We ran DFT (r2SCAN) on Na2CoVF7 [C2/m] and found that its maximum site-projected spin moment is 2.770 μB.
We ran DFT (r2SCAN) on CsNa3Mn2F12 [P-4m2] and found that its maximum site-projected spin moment is 2.820 μB.
We ran DFT (PBEsol) on MnSiN2 [Cm] (uniaxially strained by -3% along [001]) and found that its maximum site-projected spin moment is 1.850 μB, its energy relative to the unstrained structure is 13.34 meV atom⁻¹ and its applied uniaxial stress (σ > 0 for tension) is -15.02 GPa.
We ran mBJ on VO [R-3m] (uniaxially strained by -1% along [0001]) and found that its maximum site-projected spin moment is 2.441 μB.